When NH2 adsorbed on fluorinated hexagonal La2O3(0001), with 15.0 F per nm² (coverage 0.83 per nm², intact) is calculated with r²SCAN+rVV10 (remark: one of several forms of this termination; the surface is metastable, as it has a lower form), the deformation energy of the surface is 0.05 eV, the deformation energy of the adsorbate is 0.02 eV, the interaction energy of the deformed adsorbate and surface is -0.82 eV, the nonlocal dispersion term of the adsorption energy is -0.09 eV, the zero-point energy change on adsorption is 0.08 eV and the highest harmonic wavenumber of the adsorbate is 3518 cm-1.

We ran r²SCAN+rVV10 on hexafluoroacetylacetone (enol) adsorbed on bare TiN(111), ending in Ti (coverage 1.08 × 10¹⁴ cm⁻², molecular state) (remark: the slab's magnetism is unchecked; the slab's magnetism is probably much exaggerated; at best metastable, as a reacted form is lower in r2SCAN+rVV10) and found that its deformation energy of the surface is 0.19 eV, its deformation energy of the adsorbate is 4.47 eV, its interaction energy of the deformed adsorbate and surface is -9.89 eV and its nonlocal dispersion term of the adsorption energy is -0.73 eV.

When SiH3(NMe2) adsorbed on bare zinc-blende ZnS(110) (coverage 0.82 per nm², intact) is calculated with r²SCAN+rVV10, the deformation energy of the surface is 0.35 eV, the deformation energy of the adsorbate is 0.22 eV, the interaction energy of the deformed adsorbate and surface is -1.58 eV and the nonlocal dispersion term of the adsorption energy is -0.37 eV.

When Pt(MeCp)Me3 adsorbed on Ge(100)-(2×1), with one OH and one H on each dimer, and every OH on the same side of the row (coverage 0.78 × 10¹⁴ cm⁻², molecular state) is calculated with r²SCAN+rVV10, the deformation energy of the surface is 0.07 eV, the deformation energy of the adsorbate is 0.04 eV, the interaction energy of the deformed adsorbate and surface is -0.80 eV and the nonlocal dispersion term of the adsorption energy is -0.47 eV.

When pyridine adsorbed on hydroxylated tetragonal SrTiO3(001), SrO-ended, with 3.3 OH that bridge two Sr and 3.3 lattice OH per nm² (coverage 0.83 × 10¹⁴ cm⁻², molecular state) is calculated with r²SCAN+rVV10 (remark: the real surface's reconstruction is left out; the surface is metastable, as it has a lower form), the deformation energy of the surface is 0.11 eV, the deformation energy of the adsorbate is 0.02 eV, the interaction energy of the deformed adsorbate and surface is -0.95 eV and the nonlocal dispersion term of the adsorption energy is -0.30 eV.

When EtSH adsorbed on fluorinated MgO(111), with 13.1 bridging F per nm² (coverage 1.09 × 10¹⁴ cm⁻², molecular state) is calculated with r²SCAN+rVV10, the deformation energy of the surface is 0.00 eV, the deformation energy of the adsorbate is 0.00 eV, the interaction energy of the deformed adsorbate and surface is -0.26 eV and the nonlocal dispersion term of the adsorption energy is -0.19 eV.

We ran r²SCAN+rVV10 on HBr adsorbed on GaAs(110) with one OH on each top Ga and one H on each top As (coverage 0.74 × 10¹⁴ cm⁻², molecular state) (remark: the surface is metastable, as it has a lower form; at best metastable, as a reacted form is lower in r2SCAN+rVV10) and found that its deformation energy of the surface is 0.01 eV, its deformation energy of the adsorbate is 0.00 eV, its interaction energy of the deformed adsorbate and surface is -0.29 eV, its nonlocal dispersion term of the adsorption energy is -0.11 eV, its zero-point energy change on adsorption is 0.04 eV and its highest harmonic wavenumber of the adsorbate is 2577 cm-1.

We ran r²SCAN+rVV10 on C₂H₄ adsorbed on W(110)-(2×1)-O with 0.5 ML O in threefold hollows (coverage 0.88 × 10¹⁴ cm⁻², molecular state) and found that its deformation energy of the surface is 0.25 eV, its deformation energy of the adsorbate is 1.98 eV, its interaction energy of the deformed adsorbate and surface is -3.71 eV, its nonlocal dispersion term of the adsorption energy is -0.35 eV, its zero-point energy change on adsorption is 0.04 eV and its highest harmonic wavenumber of the adsorbate is 3112 cm-1.

When MeOH adsorbed on bare tetragonal W2N(001), of the β-Mo2N type (coverage 0.68 × 10¹⁴ cm⁻², molecular state) is calculated with r²SCAN+rVV10 (remark: the surface is metastable, as it has a lower form), the deformation energy of the surface is 0.07 eV, the deformation energy of the adsorbate is 0.03 eV, the interaction energy of the deformed adsorbate and surface is -1.35 eV, the nonlocal dispersion term of the adsorption energy is -0.25 eV, the zero-point energy change on adsorption is 0.06 eV and the highest harmonic wavenumber of the adsorbate is 3629 cm-1.